[r2SCAN+rVV10] orthorhombic NdGaO₃ (remark: the highest of several in any direction): Γ-point LO phonon wavenumber = 662 cm⁻¹
[revPBE] layered LiCoO₂ (R3̄m, no. 166) (remark: the highest of several in any direction): Γ-point LO phonon wavenumber = 600 cm⁻¹
[LDA] 2H-WSe₂ (remark: the highest of several in any direction): Γ-point LO phonon wavenumber = 309 cm⁻¹
[r2SCAN+rVV10] roquesite (CuInS₂) (remark: the highest of several in any direction): Γ-point LO phonon wavenumber = 344 cm⁻¹